First-principles data

r²SCAN on r²SCAN+rVV10 geometries predicts that a surface Ti atom (bonded to 8 Si, and to F of the adsorbate; 0.2 Å above the adsorbate-free surface's top heavy atom) beside reacted octafluorocyclobutane (split into F (on Ti), C4F5 (on Ti) and 2 × F (on Si and Ti)) on bare C54-phase TiSi₂(001) (coverage = 0.64/nm2) (remark: the thin slab distorts; the surface is metastable, as it has a lower form; other products may be lower) has a Bader atomic charge q(Ti) in the electronic ground state of 1.51 e and a final-state partial charge on Ti from Bader analysis, including the charge of the core hole of 1.11 e.
r²SCAN on r²SCAN+rVV10 geometries predicts that a surface Ti atom (bonded to 5 N, and to O of the adsorbate; 0.1 Å below the adsorbate-free surface's top heavy atom; one of 2 alike) beside intact adsorbed acetylacetone (enol) on bare TiN(100) (coverage 0.86 per nm²) has a Bader atomic charge q(Ti) in the electronic ground state of 1.92 e, a final-state partial charge on Ti from Bader analysis, including the charge of the core hole of 1.54 e and a full span of initial-state Ti 2p3/2 XPS shifts within the set of like atoms (highest − lowest) of 0.23 eV.
r2SCAN gives magnesium substituting for titanium (Mg_{Ti}) in rutile (TiO₂) (charge -2, atom: Ti with 6 O at 1.88 to 2.00 Å, 2.9 Å from the defect) a ground-state q_Bader(Ti) of 2.33 e and a Ti Bader charge variation ΔQ with respect to the perfect lattice of -0.01 e.
r2SCAN gives a Ti atom (bonded to 5 O at 1.77 to 2.49 Å and 1 N at 2.23 Å; bonded to the added O; 2.0 Å into the amorphous HfO2 from the electrode's outer plane) at interstitial O (1.5 Å into the amorphous HfO2 from the electrode's outer plane) in a stack of TiN(001)/amorphous HfO₂/TiN(001) with an excess of 5.2 O atoms nm⁻² (remark: one small model of the interface; the stack has a lower, rebuilt form; includes a wider rearrangement of the stack; atoms move off their sites) a net atomic charge of Ti from Bader analysis of the ground state of 2.26 e and an electron gain on the core-hole atom in bands within about 1 eV of the Fermi level of 0.87.
r²SCAN on r²SCAN+rVV10 geometries gives a Ti atom (bonded to 4 Cl, and to Si of the surface) of intact adsorbed TiCl4 on clean NiSi(010) (Pnma setting, b the shortest axis) (coverage = 0.89/nm2) (remark: the thin slab distorts; the surface is metastable, as it has a lower form; may be in another magnetic state; at best metastable, as a reacted form is lower) a Bader atomic charge q(Ti) in the electronic ground state of 1.70 e, a final-state partial charge on Ti from Bader analysis, including the charge of the core hole of 1.33 e, a spin magnetic moment localised on the titanium site in the ground state (GS) of 0.00 μB, a μ_spin(Ti) with the core hole of 2.12 μB and an adsorbate's uptake of Bader electrons in response to core ionisation (overstates the charge transfer) of 1.35.
r²SCAN on r²SCAN+rVV10 geometries predicts that a Ti atom (in Cl3Ti; bonded to 3 Cl, and to 3 O of the surface) of the adsorbed product of the step O-H* + TiCl4 → O-TiCl3* + HCl on hydroxylated α-Al2O3(0001), with 15.3 bridging OH per nm² (coverage 0.73 per nm²) (remark: the product may have lower forms) has a Bader atomic charge q(Ti) in the electronic ground state of 2.18 e.
r2SCAN gives a Ti atom (bonded to 5 N at 2.02 to 2.22 Å; in the electrode's outer plane) in a stack of amorphous Ta2O5 between TiN(001) electrodes (remark: one small model of the interface) a net atomic charge of Ti from Bader analysis of the ground state of 1.84 e.
r²SCAN on r²SCAN+rVV10 geometries predicts that a Ti atom (in C6H18N3Ti; bonded to 3 N, and to 3 Ru of the surface) of the adsorbed product of the step Ti(NMe2)4 → Ti(NMe2)3* + NMe2* on adsorbate-free Ru(0001) (coverage = 0.99/nm2) (remark: the product may have lower forms) has a Bader atomic charge q(Ti) in the electronic ground state of 1.75 e, a final-state partial charge on Ti from Bader analysis, including the charge of the core hole of 1.38 e and an adsorbate's uptake of Bader electrons in response to core ionisation (overstates the charge transfer) of 1.16.
r²SCAN on r²SCAN+rVV10 geometries gives a Ti atom (bonded to 4 N) of gaseous tetrakis(diethylamido)titanium (Ti(NEt2)4) (isolated molecule) a Bader atomic charge q(Ti) in the electronic ground state of 2.03 e and a final-state partial charge on Ti from Bader analysis, including the charge of the core hole of 1.75 e.
r2SCAN predicts that titanium substituting for silicon (Ti_{Si}) in TaSi₂ [P6₂22, hexagonal] has a Bader charge on Ti of 1.17 e, a μ(Ti) of 0.0 μB, a defect relaxation volume of 6.0 Å3, a d_min(Ti-Si) of 2.61 angstrom and a d_min(Ti-Ta) of 2.68 angstrom.